Computed values

tetragonal Sr₂RhBiN (P4/mmm, no. 123) by r2SCAN+rVV10 → mean Bader charge on strontium atoms 1.39 e, mean Bader charge on rhodium atoms -0.16 e, mean Bader charge on bismuth atoms -1.33 e, mean Bader charge on nitrogen atoms -1.29 e